Simulation summary

Calculations on Li on Zn's site in BaZnO2 (P3121) (in the growth that favours it most) with r2SCAN with HSE06 band edges yield a defect formation energy at mid-gap of 0.00 eV.
With r2SCAN with HSE06 band edges, we obtain for interstitial Hf in SrHfO3 (Pnma) (in the growth that favours it most) a defect formation energy at mid-gap of 0.86 eV.
Calculations on N on the O site (N_O) in Ba4B2ON4 (No. 64) (under the most favorable growth conditions for the defect) with r2SCAN with HSE06 band edges yield a defect formation energy at mid-gap of 1.05 eV.
With r2SCAN with HSE06 band edges, we obtain for an O dopant on a N site (O_N) in ordered In0.75Al0.25N (No. 8) (Wyckoff 2a, (x, y, z) = (0.43, 0, 0.1), μi fixed by the compound's decomposition products) (remark: further charges may be stable) a defect formation energy at mid-gap of -0.48 eV.
With r2SCAN with HSE06 band edges, we obtain for the Pb self-interstitial (Pb_i) in PbTi2O6 (No. 12) (chemical potentials set by the host's decomposition products) (remark: further charges may be stable) a defect formation energy at mid-gap of 0.20 eV.
Calculations on a Si dopant on an Al site (Si_Al) in Al2MoO6 (No. 136) (under the most favorable growth conditions for the defect) with r2SCAN with HSE06 band edges (remark: further charges may be stable) yield a defect formation energy at mid-gap of -0.39 eV.
With r2SCAN with HSE06 band edges, we obtain for a Hf dopant on an Y site (Hf_Y) in Y3CuO6 (No. 2) (Wyckoff 1a, (x, y, z) = (0, 0, 0), μi fixed by the compound's decomposition products) (remark: further charges may be stable) a defect formation energy at mid-gap of 0.07 eV.
Calculations on a Fe dopant on a Sn site (Fe_Sn) in Ba2TiSnO6 (No. 225) (under the most favorable growth conditions for the defect) with r2SCAN with HSE06 band edges (remark: further charges may be stable) yield a defect formation energy at mid-gap of 0.05 eV.
Calculations on a Ba dopant on a Rb site (Ba_Rb) in Rb2(OH)Br (No. 11) (Wyckoff site 2e at 0.22, 0.25, 0.96, growth conditions giving the lowest defect formation energy) with r2SCAN+rVV10 with HSE06 band edges (remark: further charges may be stable) yield a defect formation energy at mid-gap of -0.37 eV.
With r2SCAN with HSE06 band edges, we obtain for a Si dopant on an Al site (Si_Al) in ordered In1.5Al0.5O3 (No. 148) (3a site (0, 0, 0), most favorable growth conditions for the defect) (remark: further charges may be stable) a defect formation energy at mid-gap of -0.72 eV.
With r2SCAN with HSE06 band edges, we obtain for Li on the Nb site (Li_Nb) in ilmenite-type lithium niobate (under the most favorable growth conditions for the defect) (remark: further charges may be stable) a defect formation energy at mid-gap of 4.08 eV.
Calculations on Sb on Sn's site in α-PbO2-type SnO2 (Pbcn) (in the growth that favours it most) with r2SCAN with HSE06 band edges (remark: further charges may be stable) yield a defect formation energy at mid-gap of -1.48 eV.
With r2SCAN with HSE06 band edges, we obtain for a F dopant on an O site (F_O) in zinc tungstate (ZnWO4) (No. 13) (at (0.28, 0.39, 0.06), Wyckoff 4g, synthesis conditions most conducive to this defect) (remark: further charges may be stable) a defect formation energy at mid-gap of -0.86 eV.
Calculations on a P dopant on a Si site (P_Si) in SrMg3SiN4 (No. 88) (under the most favorable growth conditions for the defect) with r2SCAN with HSE06 band edges yield a defect formation energy at mid-gap of -0.23 eV.
Calculations on Nb on Ti's site in Ti3GeO8 (C222) (site 4k at 0.25 0.25 0.75, in the growth that favours it most) with r2SCAN with HSE06 band edges (remark: further charges may be stable) yield a defect formation energy at mid-gap of -1.16 eV.
Calculations on a Mn dopant on a Ca site (Mn_Ca) in cuspidine (Ca4Si2O7F2) (Wyckoff site 4e at 0.03, 0.08, 0.32, growth conditions giving the lowest defect formation energy) with r2SCAN with HSE06 band edges yield a defect formation energy at mid-gap of 0.37 eV.